When a Zn atom (bonded to 4 O and 1 H; to 4 O without the defect; 1.95 Å from the defect) at interstitial H (charge -1; as H on metal; nearest metals In at 1.8 Å, Zn at 2.0 Å, In at 2.8 Å, In at 2.9 Å and Ga at 2.9 Å) in amorphous In-Ga-Zn oxide (In:Ga:Zn = 2:1:1) is calculated with DFT-r2SCAN (remark: not checked against measurements; a learned potential made the glass; usually not the lowest form at this charge; without the cell's charged background, about 0.2 eV higher per unit of positive charge; with the core hole its sign may differ), the ΔEB(Zn 1s, initial state) with respect to the pristine-film Zn average is -0.23 eV and the initial-state ΔBE(Zn 1s) vs. the same atom without the defect is -0.28 eV.

When the gas-phase ion-pair formation e⁻ + MoMeCl4 → MoMeCl3⁺ + Cl⁻ + e⁻ is calculated with B2GP-PLYP-D3(BJ)//ωB97X-D3(BJ) (remark: not checked against measurements), the 0 K thermochemical threshold energy is 7.01 eV.

When an O atom (bonded to 3 Ga at 1.83 to 2.29 Å) in amorphous InGaZnO4 (cooled at 3 K/ps) (defect-free, quenched sample 1) is calculated with LAK on r²SCAN geometries (remark: such values missed their lab check; a learned potential made the glass; the sign means little, as η is near 1), the electric quadrupole coupling constant C_Q of the O-17 nucleus is 4.35 MHz.

When C₅H₇O₂⁻ in aqueous solution (singlet; ligand, in any protonation state: acetylacetonate) is calculated with ωB97M-V/SMD//B3LYP-D4 with no outer waters, the IAO partial charge of the most negatively charged donor atom is -0.73 e.

When Ir(EtCp)(chd) adsorbed on Ir(111) precovered with 5.6 NH per nm² (1.61 nm² cell, chd: 1,3-cyclohexadiene) is calculated with r²SCAN+rVV10//rev-vdW-DF2 (remark: the same calculation in rev-vdW-DF2 missed its lab check on clean surfaces; the layer has a lower arrangement that the search missed; the search may have missed a lower arrangement of the layer), the E_ads (negative if bound) is -1.29 eV.

We ran RPBE on rescaled rev-vdW-DF2 geometries on Al/Co-terminated CoAl(110) with one Co atom 0.2 Å below the surface replaced by Si (remark: the same calculation in rev-vdW-DF2 missed its lab check on pure metals) and found that its Si_Co defect formation energy (μ_Si from solid Si, μ_Co from ferromagnetic bulk Co) is 0.23 eV and its solute segregation energy (zero at the corresponding site 4.1 Å deep, negative where this site is more stable) is -1.84 eV.

We ran DFT-PBEsol on a single W atom adsorbed on Ru(0001) at a biaxial strain of −1.5% (remark: not checked against measurements) and found that its adatom migration barrier for hopping in the most favorable direction is 0.638 eV.

We ran DFT-r2SCAN on layered hexagonal (held flat) Al0.83Sc0.17N with O on 12.5% of the anion sites and compensating vacancies on 4.17% of the cation sites (stress-free, one quasi-random Al38Sc8N42O6 cell) (remark: not checked against measurements) and found that its a lattice parameter is 3.364 Å and its cell length c is 4.202 Å.

When a Si dangling bond (backed by three C) (charge 0; spin moment 1 μB; 0.7 Å into the 4H-SiC from the interface at the Si face (0001) of 4H-SiC; nearest its centre are Si at 0.0 Å, C at 1.9 Å and C at 1.9 Å) in a stack of 4H-SiC/SiO₂ heterostructure formed on the polar faces (model no. 3) is calculated with PBEsol on HSE06 geometries (remark: atoms' shifts narrowly missed their lab check; one small model of the interface), the initial-state Si 2p binding energy shift due to the defect, for a single atom 0.0 Å from the defect centre is 0.15 eV, the change in C 1s binding energy on introducing the defect (initial-state model, 3-atom average at 1.9 Å from the defect centre) is 0.10 eV, the change in Si 2p binding energy on introducing the defect (initial-state model, 2-atom average at 3.0 Å from the defect centre) is 0.01 eV, the change in Si 2p binding energy on introducing the defect (initial-state model, 5-atom average at 3.1 Å from the defect centre) is 0.01 eV, the initial-state Si 2p binding energy shift due to the defect, for a single atom 3.2 Å from the defect centre is 0.01 eV and the initial-state Si 2p binding energy shift due to the defect, for a single atom 3.3 Å from the defect centre is 0.00 eV.

When the point defect V_W in pentatungsten trisilicide in I4/mcm is calculated with r²SCAN + transition-state theory with r²SCAN vibrations (remark: this method missed its lab check on diffusion in compounds), the log10(D_defect,c / cm² s⁻¹) at 300 °C is -26.9.

When the reaction [C5H9O2]* + MoCl5 → Cl* + [C5H9O2]MoCl4 at a full inhibitor layer of pivalic acid (bound by tBuCOOH + NH2* → C5H9O2* + NH3; 3.4 per nm²), less one molecule per cell, on amorphous Si3N4 with 4.3 NH2 and 4.3 NH per nm² (1.16 nm² cell, gas at 10 Pa) is calculated with transition-state theory on r²SCAN+rVV10 (remark: not checked against measurements; its edge-sharing tetrahedra may be unusually reactive; one patch of a glass that a learned potential made; the slab has a lower form; with estimated vibrations), the log10 of the site-normalised net rate (s⁻¹) at 250 °C, parallel reactions not considered is -19.7, the log10 of the site-normalised net rate (s⁻¹) at 400 °C, parallel reactions not considered is -15.8 and the log10 of the site-normalised net rate (s⁻¹) at 550 °C, parallel reactions not considered is -13.3.

When the intermediate in the aqueous cleavage of the Si-O bond of Si(OSiH3)2(CH3)-OSiH3 (a cluster model of a low-k organosilicate) by HF (3 further explicit waters, etchant at 1 mol/L, associative path; at this point: adduct) is calculated with B3LYP-D4/C-PCM, the d(Si–O) for the bond to the leaving group is 1.828 Å, the length of the new Si-F bond is 1.771 Å and the angle between the newly bound group and the leaving group at the reaction center is 175 degrees.